SevenNet-l3i5 (machine-learned potential) predicts that chromium boride (Cr3B2) in P4/mbm has a bulk modulus B of 300 GPa.

GGA-PBEsol gives Co6ZnCd2Si3 in Cmmm (remark: doubtful: it relaxed to a cell whose proportions differ from the given one's by over 8%) a V/N of 11.8 Å^3/atom.

r²SCAN+rVV10 gives V(Hf) (q = 0) (next to 12 Co, 3 Cr and 1 Hf) in Hf3CrCo8 intermetallic in R3m (36-atom supercell, elemental reference states) (remark: doubtful: it includes the strain energy of another functional's geometry) a ΔEf of 4.12 eV.

PET-OMat-S (machine-learned potential) predicts that a (100)-oriented surface of Zr2Rh2In intermetallic in P4/mbm (11.2 Å thick) has an E_surf of 1.58 J/m².